Calculated properties

Q: What does DFT-LDA give for the tetragonal polymorph of HfO$_{2}$ (P42/nmc) (epitaxially strained to the (011) plane of the polar phase at 0% biaxial strain, in its own lowest-energy orientation) (remark: the same calculation in r2SCAN+rVV10 missed its lab check)?
A: The energy relative to the polar Pca21 film is 76.4 meV per formula unit.